With PBEsol in Quantum ESPRESSO on r2SCAN+rVV10 geometries, we obtain for a ferroelectric Pca2_1 Hf0.5Zr0.5O2(001) film sandwiched between Mo-terminated MoN(0001) electrodes under short-circuit conditions (ferroelectric: ordered alloy, 8 cation layers, single domain, electrodes: NiAs-type MoN strained to the ferroelectric, interfaces: abrupt, polarization reference: cubic fluorite) (remark: not checked against measurements; the electrode is strained by up to 8.1%) an electric field in the film perpendicular to the interfaces (positive in the polarisation direction) of 5.2 MV/cm.

With r2SCAN+rVV10//rev-vdW-DF2, we obtain for the reaction Al(iPr-amd)I2* → Al(iPr-amd)I* + I* on Al/Cu-terminated η2-CuAl(001) (axes b < c < a) (iPr-amd: N,N'-diisopropylacetamidinate) (remark: the same calculation in rev-vdW-DF2 missed its lab check; no saddle, as the path falls straight to the products) a forward barrier on the proposed reaction coordinate, measured from the adsorbed reactant of 0.00 eV and a peak energy of the proposed reaction pathway with respect to the gaseous reactant of -2.07 eV.

Calculations on amorphous-phase Ta60Al15C25 (prepared by melt quenching, static atoms) with LDA + Kubo-Greenwood on PBEsol geometries (remark: the same calculation in r2SCAN missed its lab check on glasses; a learned potential made the glass) yield a resistivity at 0 K of 184 μΩ cm.

With binary-encounter-Bethe (BEB) theory on G0W0 levels//ωB97X-D3(BJ), we obtain for gaseous SbMe2(tBu) (name: (tert-butyl)dimethylantimony) (remark: this method missed its lab check) a peak value of the total electron ionisation cross-section Q_ion of 23.7 Å².

With RPBE ΔSCF on r2SCAN+rVV10 geometries, we obtain for a P atom (bonded to 4 W of the surface) of reacted PCl3 (split into P (on W) and 3 × Cl (on W)) on bare W(110) surface (adsorbate coverage of 0.88 per nm²) (remark: its lab check passed, but had no case like this; other products may be lower) a binding energy of the P 2p3/2 photoemission line (zero at the Fermi level, calibrated using one measured line) of 128.26 eV.

With rev-vdW-DF2, we obtain for the band of the symmetric W-O stretch of O bonded to Ga and W (mixed with the Ga-O stretch of O bonded to Ga and W; one mode per cell) at the reacting site after the step O-H* + O-WF5* → (O)2WF4* + HF (earlier: WF6 binds at O-H and loses F as HF) on InGaZnO4 (amorphous, surface OH: 6.9 nm⁻²) (slab model with a cell area of 1.2 nm²) (remark: not checked against measurements; one small patch, and a learned potential made the glass; the product may have lower forms) a surface-normal component of the infrared intensity per cell of 42 km/mol.

Calculations on an O atom (bonded to 1 In, 1 Ga and 2 Zn; 2.13 Å from the defect) at an O vacancy holding two H (charge +2; as one H on metal and a hydroxyl; the missing O was bonded to 4 Zn; nearest metals Zn at 1.9 Å, Zn at 1.9 Å, Zn at 2.0 Å, Zn at 2.0 Å and Ga at 3.6 Å) in amorphous In-Ga-Zn oxide (In:Ga:Zn = 5:1:6) with LAK on r2SCAN geometries (remark: such values missed their lab check; a learned potential made the glass) yield an oxygen-17 quadrupolar coupling C_Q of -2.62 MHz.

With harmonic transition-state theory on RPBE//rev-vdW-DF2, we obtain for the reaction Si3H8* → SiH3SiH2* + SiH3* on Ru/Si-terminated CsCl-type RuSi(110) precovered with 6.2 CO per nm² (0.97 nm² cell) (remark: the barrier may be too high, as the path starts above the reactants' lowest state; the saddle has no imaginary mode on a rigid slab; the surface itself rearranges) a log10 of the reverse rate coefficient in s⁻¹ per surface site at 300 °C, for unit coverages of the reacting species of -5.2 and a log10 of the reactive sticking coefficient at 300 °C, neglecting site blocking by the layer of -20.2.

With ωB97X-D3(BJ), we obtain for the gas-phase oxidative addition Rh(hfac)(CO)2 + CH3CH2I → Rh(C2H5)(hfac)I(CO)2, hfac = 1,1,1,5,5,5-hexafluoropentane-2,4-dionate (hfac: hexafluoroacetylacetonate) a ΔS of reaction at 1 bar and 298 K of -182.2 J/(mol K) and a ΔZPE_rxn of 3.7 kJ mol⁻¹.

With harmonic transition-state theory on rev-vdW-DF2, we obtain for the reaction N2H4* → 2 NH2* on Rh(211) precovered with 1.7 acac per nm² (1.78 nm² cell, acac: acetylacetonate) (remark: this method missed its lab check on clean surfaces' barriers) a log10 k_f(200 °C) in s⁻¹ of 9.9, a log10 k_f(300 °C) in s⁻¹ of 10.7, a log10 k_f(400 °C) in s⁻¹ of 11.2 and a log10 of the reverse rate coefficient in s⁻¹ per surface site at 300 °C, for unit coverages of the reacting species of -7.6.

With r²SCAN, we obtain for Mo-site P at the commensurate MoSi2(110)/TaN(0001) heterointerface, with tetragonal MoSi2 and N-terminated TaN of WC type (substituting on the most open Mo site, one solute atom per 0.71 nm², matched at 4:9 surface cells, rotated by 0.1°, TaN strained by 2.8% and 2.5%) (remark: not checked against measurements; an idealized interface, with no sites tried inside the TaN; the solute relaxes over 1 Å off that site) a segregation energy E_seg (zero: solute substituting in bulk MoSi2, negative: bound) of -3.99 eV.

With r2SCAN ΔSCF on r2SCAN+rVV10 geometries, we obtain for an N atom (in C9H24N3Zr; bonded to 2 C and Zr) of the adsorbed product of the step Zr(NEtMe)4 → Zr(NEtMe)3* + NEtMe* on bare (100) face of TiN (adsorbate coverage of 0.86 per nm²) (remark: not checked against measurements; the product may have lower forms; the hole is probably overscreened in this small cell) a core-level N 1s binding-energy shift (relative to N bonded to 2 C and Zr in gaseous Zr(NEtMe)4, after adding the adsorbate-free surface's work function) of -1.09 eV and a final-state (screening) part of the N 1s shift (relative to N bonded to 2 C and Zr in gaseous Zr(NEtMe)4, after adding the adsorbate-free surface's work function) of -1.71 eV.